Computed values

W(CO)₆ (g) + 6 N₂O (g) = W (s) + 6 CO₂ (g) + 6 N₂ (g) was studied in RPBE//rev-vdW-DF2 (remark: this method missed its lab check, putting depositions too far uphill), where its reaction energy (electronic) equals -16.32 eV, its Gibbs free energy change at 200 °C for gaseous reactants and products each at 1 bar equals -19.58 eV, its Gibbs free energy change at 300 °C for gaseous reactants and products each at 1 bar equals -20.21 eV and its Gibbs free energy change at 400 °C for gaseous reactants and products each at 1 bar equals -20.85 eV. the reaction Mo((CH3)3CN)2Cl2(g) + 2 Al(CH3)3(g) → Mo(s) + 2 Al(CH3)2Cl(g) + 2 CH3C(CH2)CH3(g) + 1/2 HCN(g) + 3/4 H2(g) + 3/4 N2(g) + 3/2 CH4(g) was studied in optB88-vdW//rev-vdW-DF2 (remark: this method missed its lab check, putting depositions too far uphill), where its reaction energy (electronic) equals 0.48 eV, its Gibbs free energy change at 200 °C for gaseous reactants and products each at 1 bar equals -2.94 eV, its Gibbs free energy change at 300 °C for gaseous reactants and products each at 1 bar equals -3.57 eV and its Gibbs free energy change at 400 °C for gaseous reactants and products each at 1 bar equals -4.20 eV. the reaction Ti(CH3)Cl3(g) + 33/8 SiH2I2(g) → TiSi2(s) + 1/4 SiI3CH3(g) + 15/8 SiI4(g) + 9/4 H2(g) + 3/4 CH4(g) + 3 HCl(g) was studied in r2SCAN+rVV10//rev-vdW-DF2 (remark: this method missed its lab check, putting depositions too far uphill), where its reaction energy (electronic) equals 1.24 eV, its Gibbs free energy change at 200 °C for gaseous reactants and products each at 1 bar equals 0.08 eV, its Gibbs free energy change at 300 °C for gaseous reactants and products each at 1 bar equals -0.16 eV and its Gibbs free energy change at 400 °C for gaseous reactants and products each at 1 bar equals -0.40 eV. Within rev-vdW-DF2, the reaction Ir(C2H4)2(acac)(g) + 1.528 B2H6(g) → Ir(s) + 1/2 Hacac(g) + 11/6 CH3CHCH2(g) + CO(g) + 55/18 BH3(g) (Hacac: acetylacetone (enol), acac: acetylacetonate) (remark: this method missed its lab check, putting depositions too far uphill) is found to have a reaction energy (electronic) of 3.20 eV, a Gibbs free energy change at 200 °C for gaseous reactants and products each at 1 bar of -0.25 eV, a Gibbs free energy change at 300 °C for gaseous reactants and products each at 1 bar of -0.88 eV and a Gibbs free energy change at 400 °C for gaseous reactants and products each at 1 bar of -1.51 eV. Within r2SCAN+rVV10//rev-vdW-DF2, the reaction Cu(acac)2(g) → Cu(s) + 15/8 CH3CCH(g) + 2 CH2CO(g) + 3/8 CO2(g) + 5/4 H2O(g) (acac: acetylacetonate) (remark: this method missed its lab check, putting depositions too far uphill) is found to have a reaction energy (electronic) of 6.33 eV, a Gibbs free energy change at 200 °C for gaseous reactants and products each at 1 bar of 2.32 eV, a Gibbs free energy change at 300 °C for gaseous reactants and products each at 1 bar of 1.58 eV and a Gibbs free energy change at 400 °C for gaseous reactants and products each at 1 bar of 0.84 eV. the net reaction Co(CO)₃(NO) (gas) + 2 SiH₂Cl₂ (gas) ⟶ CoSi₂ (solid) + 3 CO (gas) + NO (gas) + 4 HCl (gas) was studied in rev-vdW-DF2 (remark: this method missed its lab check, putting depositions too far uphill), where its reaction energy (electronic) equals 5.25 eV, its Gibbs free energy change at 200 °C for gaseous reactants and products each at 1 bar equals 1.91 eV, its Gibbs free energy change at 300 °C for gaseous reactants and products each at 1 bar equals 1.27 eV and its Gibbs free energy change at 400 °C for gaseous reactants and products each at 1 bar equals 0.64 eV. the reaction NiCp2(g) + 10 O2(g) → Ni(s) + 10 CO2(g) + 5 H2(g) was studied in rev-vdW-DF2 (remark: this method missed its lab check, putting depositions too far uphill), where its reaction energy (electronic) equals -41.59 eV, its Gibbs free energy change at 200 °C for gaseous reactants and products each at 1 bar equals -44.02 eV, its Gibbs free energy change at 300 °C for gaseous reactants and products each at 1 bar equals -44.41 eV and its Gibbs free energy change at 400 °C for gaseous reactants and products each at 1 bar equals -44.82 eV. the reaction Ru(CH2CHCHCH2)(CO)3(g) + 0.6136 chd(g) → Ru(s) + 21/22 C6H6(g) + 19/22 CH2CHCHCH2(g) + 3/2 CO2(g) (chd: 1,3-cyclohexadiene) was studied in RPBE//rev-vdW-DF2 (remark: this method missed its lab check, putting depositions too far uphill), where its reaction energy (electronic) equals -1.15 eV, its Gibbs free energy change at 200 °C for gaseous reactants and products each at 1 bar equals -2.13 eV, its Gibbs free energy change at 300 °C for gaseous reactants and products each at 1 bar equals -2.33 eV and its Gibbs free energy change at 400 °C for gaseous reactants and products each at 1 bar equals -2.52 eV.